Compound, Space group, Case, Theory, Remark, Result
monoclinic HfO2, P21/c, "Nb on Hf's site next to interstitial H, charge 0, C1 symmetry, atom: the defect's H, with 1 Nb, 2 O and 1 Hf as neighbours", r2SCAN meta-GGA, -, "Einstein frequency along the stiffest axis (all other atoms fixed) 1931 cm⁻¹; ν̃_E (intermediate-stiffness axis, all other atoms fixed) 1213 cm⁻¹; Einstein-oscillator wavenumber ν̃_E for one atom vibrating along its axis of smallest force constant in an otherwise rigid lattice 960 cm⁻¹"
CH2CHC(ads) → CHCHC(ads) + H(ads) on TiN(100) with mixed N/Ti termination, -, -, RPBE//rev-vdW-DF2, not checked against measurements, reaction energy at infinite separation of the adsorbed species 0.97 eV
BO adsorbed on the (111) facet of NiSi2 with Si as the terminating layer, -, -, optB88-vdW//rev-vdW-DF2, the same calculation in rev-vdW-DF2 missed its lab check, "formation energy (gas-phase references: BH3, H2O, H2) -1.35 eV"
pristine Ru(0001), -, "C atom (bonded to H, 2 C and Hf; one of 9 alike) of intact adsorbed HfCp2Cl2, coverage 0.99 per nm²", r²SCAN ΔSCF on r²SCAN+rVV10 geometries, "not checked against measurements; at best metastable, as a reacted form is lower", "core-level C 1s binding-energy shift (relative to C bonded to H, 2 C and Hf in gaseous HfCp2Cl2, after adding the adsorbate-free surface's work function) -0.72 eV; initial-state part of the C 1s shift (relative to C bonded to H, 2 C and Hf in gaseous HfCp2Cl2, after adding the adsorbate-free surface's work function) 1.45 eV; final-state (screening) part of the C 1s shift (relative to C bonded to H, 2 C and Hf in gaseous HfCp2Cl2, after adding the adsorbate-free surface's work function) -2.17 eV"
vacuum-separated Hf0.5Zr0.5O2 (100) slab containing 8 cation planes and constructed from the tetragonal structure (space group P42/nmc), -, "indexed on a 3.6 × 3.6 × 5.2 Å cell, Hf and Zr in alternate planes, with 5 H2O taken up on each face per 37 Å² cell", one-shot HSE06 on r²SCAN+rVV10 orbitals and geometries, this method missed its lab check; some molecules are loosely bound and turn easily; sensitive to the arrangement of H; the k-mesh can miss a band edge, ionisation energy I from bulk Ev at the face with higher E_vac 6.92 eV; bulk-based ionization potential (IP) of the surface with lower E_vac 6.25 eV
the reaction SiH2I2* → SiH2I* + I* on Si-terminated C49-TiSi2(021) (axes a < c < b), -, -, harmonic transition-state theory on optB88-vdW//rev-vdW-DF2, the same calculation in rev-vdW-DF2 missed its lab check on barriers; it probably has a faster way to split; the saddle is mainly another motion than the bond's breaking; further bonds break past the saddle, "log10 of the forward rate constant in s⁻¹ at 200 °C 11.2; log10 of the forward rate constant in s⁻¹ at 300 °C 11.4; log10 of the forward rate constant in s⁻¹ at 400 °C 11.5; log10(k_rev/s⁻¹) at 300 °C, per site at unit coverages -0.9; log10 of the fraction of gas-phase collisions with the surface that lead to reaction at 300 °C -0.7"
pseudomorphic Ir on Pt(100), -, 3 monolayers, r²SCAN+rVV10, the program warned about an electronic state, "work function (WF) 5.60 eV; shortest bond from the contact layer to a substrate Pt atom 2.75 Å; net Bader charge per atom of the first layer 0.05 e; top-layer spin magnetic moment per atom (Hirshfeld, absolute value) 0.00 μB; d-band center (εd) of the topmost layer relative to EF -2.00 eV"
underdense amorphous InGaZnO4 of density 4.75 g/cm³, -, "In atom (neighbours O at 2.08, 2.09, 2.12 and 2.50 Å; H at 1.92 Å; nearest metal Ga at 3.21 Å; 1.92 Å from the defect) at an O vacancy holding one H (charge +1; as H on metal; the missing O was bonded to 3 In; nearest metals In at 2.2 Å, In at 2.2 Å, In at 3.0 Å, Zn at 3.2 Å and In at 3.7 Å)", HSE06 on r²SCAN geometries, "such values missed their lab check, which had only other elements; a learned potential made the glass", ¹¹⁵In NQCC (C_Q) -198 MHz; asymmetry parameter of the nuclear quadrupole interaction 0.76